At the detailed balance with unit sticking on rev-vdW-DF2 level, the IrF5/Ir(100) adsorption system (remark: this method missed its lab check on binding energies) shows a log10(k_d/s⁻¹) for desorption at 200 °C of -24.8, a log10(k_d/s⁻¹) for desorption at 300 °C of -17.3 and a log10(k_d/s⁻¹) for desorption at 400 °C of -12.0. According to detailed balance with unit sticking on r2SCAN+rVV10//rev-vdW-DF2, Al(CH3)ClI/D0_23-ZrAl3(110) (Al-terminated) (remark: the same calculation in rev-vdW-DF2 missed its lab check on binding energies; some starts fell apart, so it may be short-lived) has a log10(k_d/s⁻¹) for desorption at 200 °C of -4.3, a log10(k_d/s⁻¹) for desorption at 300 °C of -0.6 and a log10(k_d/s⁻¹) for desorption at 400 °C of 2.0. According to detailed balance with unit sticking on rev-vdW-DF2, Al(CH3)2Cp adsorbed on Al-terminated NiAl(100) (remark: this method missed its lab check on binding energies; an adsorbate's ring lies on the surface, and has nearly left its metal) has a log10(k_d/s⁻¹) for desorption at 200 °C of -8.9, a log10(k_d/s⁻¹) for desorption at 300 °C of -3.8 and a log10(k_d/s⁻¹) for desorption at 400 °C of -0.3. According to detailed balance with unit sticking on RPBE//rev-vdW-DF2, AlH2(N(CH3)2) adsorbed on Al/Cu-terminated θ-CuAl2(101) (remark: the same calculation in rev-vdW-DF2 missed its lab check on binding energies) has a log10(k_d/s⁻¹) for desorption at 200 °C of 7.5, a log10(k_d/s⁻¹) for desorption at 300 °C of 9.2 and a log10(k_d/s⁻¹) for desorption at 400 °C of 10.5. At the detailed balance with unit sticking on optB88-vdW//rev-vdW-DF2 level, MoBr3* on the Si-terminated hexagonal MoSi2(10-11) surface (remark: the same calculation in rev-vdW-DF2 missed its lab check on binding energies; the surface itself rearranges; some starts fell apart, so it may be short-lived) shows a log10(k_d/s⁻¹) for desorption at 200 °C of -22.8, a log10(k_d/s⁻¹) for desorption at 300 °C of -15.6 and a log10(k_d/s⁻¹) for desorption at 400 °C of -10.5. At the detailed balance with unit sticking on optB88-vdW//rev-vdW-DF2 level, Zr(CH3O)(MeCp)2(CH3) adsorbed on Si-terminated ZrSi2(021) (axes c < a < b) (remark: the same calculation in rev-vdW-DF2 missed its lab check on binding energies) shows a log10(k_d/s⁻¹) for desorption at 200 °C of 4.3, a log10(k_d/s⁻¹) for desorption at 300 °C of 6.9 and a log10(k_d/s⁻¹) for desorption at 400 °C of 8.7. According to detailed balance with unit sticking on r2SCAN+rVV10//rev-vdW-DF2, Al(Me-amd)(CH3)2 on the Ru(0001) surface (Me-amd: N,N'-dimethylacetamidinate) (remark: the same calculation in rev-vdW-DF2 missed its lab check on binding energies; a bond is so stretched that an adsorbate may be little more than its pieces; some starts fell apart, so it may be short-lived) has a log10(k_d/s⁻¹) for desorption at 400 °C of -2.1. At the detailed balance with unit sticking on r2SCAN+rVV10//rev-vdW-DF2 level, HI(ads) on Ni2Al3(10-11) with Al termination (remark: the same calculation in rev-vdW-DF2 missed its lab check on binding energies; some starts fell apart, so it may be short-lived) shows a log10(k_d/s⁻¹) for desorption at 200 °C of 10.6, a log10(k_d/s⁻¹) for desorption at 300 °C of 11.2 and a log10(k_d/s⁻¹) for desorption at 400 °C of 11.7. At the detailed balance with unit sticking on optB88-vdW//rev-vdW-DF2 level, AlCpCl2 adsorbed on Al/Ru-terminated RuAl(110) (remark: the same calculation in rev-vdW-DF2 missed its lab check on binding energies; an adsorbate's ring lies on the surface, and has nearly left its metal) shows a log10(k_d/s⁻¹) for desorption at 200 °C of -16.2, a log10(k_d/s⁻¹) for desorption at 300 °C of -10.1 and a log10(k_d/s⁻¹) for desorption at 400 °C of -5.8. According to detailed balance with unit sticking on rev-vdW-DF2, Ni(dmap)2 adsorbed on Ni/Si-terminated NiSi(010) (axes b < a < c) (dmap: 1-dimethylamino-2-propoxide) (remark: this method missed its lab check on binding energies; some starts fell apart, so it may be short-lived) has a log10(k_d/s⁻¹) for desorption at 200 °C of -20.9, a log10(k_d/s⁻¹) for desorption at 300 °C of -14.2 and a log10(k_d/s⁻¹) for desorption at 400 °C of -9.5. At the detailed balance with unit sticking on RPBE//rev-vdW-DF2 level, CoI2 adsorbed on CoSi2(110) exposing both Co and Si atoms (remark: the same calculation in rev-vdW-DF2 missed its lab check on binding energies) shows a log10(k_d/s⁻¹) for desorption at 200 °C of -9.1, a log10(k_d/s⁻¹) for desorption at 300 °C of -4.5 and a log10(k_d/s⁻¹) for desorption at 400 °C of -1.2. According to detailed balance with unit sticking on optB88-vdW//rev-vdW-DF2, SiBr3N(CH3)2 adsorbed on Si/Ti-terminated C54-TiSi2(131) (axes a < b < c) (remark: the same calculation in rev-vdW-DF2 missed its lab check on binding energies; some starts fell apart, so it may be short-lived) has a log10(k_d/s⁻¹) for desorption at 200 °C of 2.7, a log10(k_d/s⁻¹) for desorption at 300 °C of 5.3 and a log10(k_d/s⁻¹) for desorption at 400 °C of 7.1.